Simulation summary

## orthorhombic ZnSnN2 (Pna21)
r2SCAN+rVV10 results
electron density-of-states effective mass: 0.07 m₀
m*e along the lightest axis: 0.08 m₀
m*e along the heaviest axis: 0.08 m₀
energy of the next band above the CBM at the same k-point, relative to the CBM: 2.76 eV
hole density-of-states effective mass: 1.59 m₀
effective hole mass mh* along the direction of smallest mass: 0.87 m₀

## GePSe (C2, No. 5)
r2SCAN+rVV10 results
electron density-of-states effective mass: 1.48 m₀
m*e along the lightest axis: 0.70 m₀
m*e along the heaviest axis: 1.36 m₀
energy of the next band above the CBM at the same k-point, relative to the CBM: 0.92 eV
hole density-of-states effective mass: 1.59 m₀
effective hole mass mh* along the direction of smallest mass: 0.85 m₀

## GaAlO3 (R-3, No. 148)
r²SCAN results
electron density-of-states effective mass: 0.35 m₀
m*e along the lightest axis: 0.34 m₀
m*e along the heaviest axis: 0.36 m₀
energy of the next band above the CBM at the same k-point, relative to the CBM: 2.90 eV
hole density-of-states effective mass: 7.10 m₀
effective hole mass mh* along the direction of smallest mass: 1.95 m₀

## Rb2AgSbCl6 (Fm-3m)
r2SCAN+rVV10 results
electron density-of-states effective mass: 0.93 m₀
m*e along the lightest axis: 0.37 m₀
m*e along the heaviest axis: 0.37 m₀
energy of the next band above the CBM at the same k-point, relative to the CBM: 2.14 eV
hole density-of-states effective mass: 1.07 m₀
effective hole mass mh* along the direction of smallest mass: 0.40 m₀

## Tl3FeI2F4 (P4/mmm, No. 123)
r²SCAN results
electron density-of-states effective mass: 18.51 m₀
m*e along the lightest axis: 40.33 m₀
energy of the next band above the CBM at the same k-point, relative to the CBM: 0.25 eV
hole density-of-states effective mass: 3.40 m₀
effective hole mass mh* along the direction of smallest mass: 0.51 m₀
VB1–VB2 splitting at the VBM: 0.00 eV

## NiAs-type magnesium sulphide
r2SCAN+rVV10 results
electron density-of-states effective mass: 0.77 m₀
m*e along the lightest axis: 0.32 m₀
m*e along the heaviest axis: 0.53 m₀
energy of the next band above the CBM at the same k-point, relative to the CBM: 4.00 eV
hole density-of-states effective mass: 2.85 m₀
effective hole mass mh* along the direction of smallest mass: 1.21 m₀

## TlAlO2 (R32)
r²SCAN results
electron density-of-states effective mass: 3.00 m₀
m*e along the lightest axis: 0.43 m₀
m*e along the heaviest axis: 4.54 m₀
energy of the next band above the CBM at the same k-point, relative to the CBM: 1.66 eV
hole density-of-states effective mass: 1.45 m₀
effective hole mass mh* along the direction of smallest mass: 1.03 m₀

## La2MgSnO6 (R-3, No. 148)
r²SCAN results
electron density-of-states effective mass: 1.59 m₀
m*e along the lightest axis: 1.55 m₀
m*e along the heaviest axis: 1.87 m₀
energy of the next band above the CBM at the same k-point, relative to the CBM: 0.06 eV
hole density-of-states effective mass: 8.11 m₀
effective hole mass mh* along the direction of smallest mass: 1.41 m₀

## SrNiO2 (Fd-3m, No. 227)
r2SCAN+U results
electron density-of-states effective mass: 0.35 m₀
minimum energy separation to the next conduction band for states near the CBM: 0.69 eV
m*e along the lightest axis: 0.56 m₀
m*e along the heaviest axis: 0.56 m₀
energy of the next band above the CBM at the same k-point, relative to the CBM: 1.10 eV
hole density-of-states effective mass: 3.21 m₀

## Cs2SbI5 (P4/mmm, No. 123)
r²SCAN results
electron density-of-states effective mass: 0.795 m₀
m*e along the lightest axis: 0.041 m₀
m*e along the heaviest axis: 4.666 m₀
energy of the next band above the CBM at the same k-point, relative to the CBM: 2.32 eV
hole density-of-states effective mass: 0.395 m₀
effective hole mass mh* along the direction of smallest mass: 0.082 m₀

## BeGeN2 (Pmc21, No. 26)
r²SCAN results
electron density-of-states effective mass: 0.31 m₀
m*e along the lightest axis: 0.26 m₀
m*e along the heaviest axis: 0.37 m₀
energy of the next band above the CBM at the same k-point, relative to the CBM: 0.46 eV
hole density-of-states effective mass: 1.46 m₀
effective hole mass mh* along the direction of smallest mass: 0.69 m₀

## K2Hg5Se6 (P1, No. 1)
r2SCAN+rVV10 results
electron density-of-states effective mass: 0.19 m₀
m*e along the lightest axis: 0.16 m₀
m*e along the heaviest axis: 0.25 m₀
energy of the next band above the CBM at the same k-point, relative to the CBM: 1.18 eV
hole density-of-states effective mass: 2.07 m₀
effective hole mass mh* along the direction of smallest mass: 1.58 m₀

## CdZnGe2O6 (C2/c, No. 15)
r²SCAN results
electron density-of-states effective mass: 0.29 m₀
m*e along the lightest axis: 0.27 m₀
m*e along the heaviest axis: 0.31 m₀
energy of the next band above the CBM at the same k-point, relative to the CBM: 3.30 eV
hole density-of-states effective mass: 7.13 m₀
effective hole mass mh* along the direction of smallest mass: 2.40 m₀

## Rb2AgAsCl6 (Fm-3m, No. 225)
r²SCAN results
electron density-of-states effective mass: 0.873 m₀
m*e along the lightest axis: 0.35 m₀
m*e along the heaviest axis: 0.35 m₀
energy of the next band above the CBM at the same k-point, relative to the CBM: 2.29 eV
hole density-of-states effective mass: 1.207 m₀
effective hole mass mh* along the direction of smallest mass: 0.449 m₀

## K2ZnGeO4 (I-4, No. 82)
r²SCAN results
electron density-of-states effective mass: 0.41 m₀
m*e along the lightest axis: 0.40 m₀
m*e along the heaviest axis: 0.42 m₀
energy of the next band above the CBM at the same k-point, relative to the CBM: 3.72 eV
hole density-of-states effective mass: 6.23 m₀
effective hole mass mh* along the direction of smallest mass: 4.58 m₀

## InGaS3 (R3m, No. 160)
r2SCAN+rVV10 results
electron density-of-states effective mass: 0.21 m₀
m*e along the lightest axis: 0.18 m₀
m*e along the heaviest axis: 0.33 m₀
energy of the next band above the CBM at the same k-point, relative to the CBM: 2.18 eV
hole density-of-states effective mass: 7.30 m₀
effective hole mass mh* along the direction of smallest mass: 1.15 m₀